{"compound": "clean Ga-adatom GaN(0001̄)-(2×2) surface", "system": "neutral As atom on N's site, cell cross-section 1.05 nm² parallel to the surface", "method": "HSE06-D3(BJ)//r²SCAN+rVV10", "remark": "r2SCAN+rVV10 missed its lab check", "segregation energy from the fifth atomic layer to a top-layer site that bears an adatom (negative if favourable) [eV]": -2.47, "segregation energy to a threefold site of the outermost atomic layer from the fifth (negative values favor segregation) [eV]": -2.16, "segregation energy E_seg in the third atomic layer relative to the fifth (negative if favourable) [eV]": -1.65}